MoO$_{2}$Cl$_{2}$ adsorbed on Ru(0001) bearing a monolayer H overlayer in fcc hollows, coverage 0.99 × 10¹⁴ cm⁻², molecular state by r2SCAN+rVV10 → shortest nonbonded O···Ru distance between adsorbate O and surface Ru 3.33 angstrom, largest adsorption-induced change in Mo-O bond length 0.006 angstrom, largest adsorption-induced change in Mo-Cl bond length 0.002 angstrom
the reaction Mo(C2H5)Cp2Cl* + H* → MoCp2Cl* + C2H6* on Mo(110) by rev-vdW-DF2 (remark: this method puts whole depositions too far uphill) → surface reaction energy ΔE, each adsorbate in its own cell 0.15 eV
In-Ga-Zn oxide (amorphous, 1:1:4 metal atomic ratio), Zn atom (bonded to 4 O; 3.90 Å from the defect) at an O vacancy (charge 0; the missing O was bonded to 1 In, 1 Ga and 1 Zn; nearest metals Ga at 1.4 Å, Zn at 1.5 Å, In at 2.8 Å, Ga at 3.3 Å and Zn at 3.5 Å) by r²SCAN (remark: such values missed their lab check; a learned potential made the glass) → QCC C_Q for Zn-67 -15.5 MHz, quadrupolar asymmetry 0.83
gas-phase reaction MoOBr4 → MoBr4 + O by optB88-vdW//PBE0-D3(BJ) (remark: not checked against measurements) → ΔH$_{rxn}$ at 298 K 531.5 kJ/mol
substitutional Hf on the S site in freestanding 2H-WS$_{2}$ monolayer by rev-vdW-DF2 (remark: such values missed their lab check) → (0/1+) thermodynamic transition level above the valence band edge 0.09 eV, (0/1+) thermodynamic transition level below the conduction band edge 1.78 eV, CTL (+1/0) w.r.t. vacuum -5.84 eV, (1-/0) thermodynamic transition level above the valence band edge 2.23 eV, (1-/0) thermodynamic transition level below the conduction band edge -0.36 eV, CTL (0/-1) w.r.t. vacuum -3.70 eV
the gas-phase reaction GaH2Ph → GaH + C6H6 by transition-state theory on PBE0-D3(BJ) (remark: not checked against measurements) → log10 k$_{uni}$ (s⁻¹) in the high-pressure limit at 200 °C -14.4, log10 k$_{uni}$ (s⁻¹) in the high-pressure limit at 300 °C -9.5, log10 k$_{uni}$ (s⁻¹) in the high-pressure limit at 400 °C -6.0
elementary step Al(N(CH$_{3}$)$_{2}$)3* + TaCl$_{5}$* → Al(N(CH$_{3}$)$_{2}$)3Cl* + TaCl$_{4}$* over Al$_{3}$Ta(110) with Al termination by optB88-vdW//rev-vdW-DF2 (remark: the same calculation in rev-vdW-DF2 missed its lab check) → activation energy E$_{a}$ (reference: reactants adsorbed separately) 1.11 eV
reaction Sc(Me-amd)Cp2* → Sc(cyclo[CCHCHCHCH])(Me-amd)(Cp)* + H* on Al/Sc-terminated Al3Sc(111), Me-amd: N,N'-dimethylacetamidinate by harmonic transition-state theory on optB88-vdW//rev-vdW-DF2 (remark: the same calculation in rev-vdW-DF2 missed its lab check on barriers; a lower path, on which other bonds change too, may exist) → log10(k$_{1}$/s⁻¹), forward step, T = 200 °C 4.4, log10(k$_{1}$/s⁻¹), forward step, T = 300 °C 6.0, log10(k$_{1}$/s⁻¹), forward step, T = 400 °C 7.2, log₁₀(k_−1/s⁻¹), reverse step, per site with θ = 1 for each reacting adsorbate, T = 300 °C -3.7, log10 of the reactive sticking coefficient at 300 °C -2.3